HSE06 predicts that Ir3Sc4 (space group R-3m) (remark: doubtful: it includes the strain energy of another functional's geometry) has a formation energy of -1.06 eV per atom.

PBEsol predicts that ZnPInS4 (space group Imma) has a conduction-band effective mass of 0.25 mₑ.

PET-OMAD-S (machine-learned potential) gives GaSc2N3 (space group P3m1) (in the In2GaN3 lattice) a frequency of the lowest Γ-point optical mode (negative values denote imaginary frequencies) of 105.0 cm-1.

r²SCAN predicts that AgGaGeSe4 (space group I-4) (+2.4% uniaxial strain along [100]) has a computed Eg of 1.54 eV. Experiment gives unstrained AgGaGeSe4 (tetragonal) a band gap of 2.27 eV.

LDA gives HgSn2O2Cl2 (space group C2/m) (remark: doubtful) a hole effective mass (harmonic mean over directions) of 1.123 mₑ.

r2SCAN+D3(BJ) gives In3GaSb4Se4 (space group Cm) a theoretical density of 5.188 g cm⁻³, a mean nearest-neighbour (NN) spacing of 2.622 Å, a lattice constant a of 13.36 Å, a cell length b of 8.057 Å, a c of 8.503 Å and a ∠(a, c) of the conventional cell of 121.6 degrees.

r²SCAN predicts that VTiGe (space group P-62m) has a net spin moment of 0.48 Bohr magnetons per atom.

PBEsol gives AgRuO4 (space group I-4) (remark: doubtful) a c of 4.879 Å.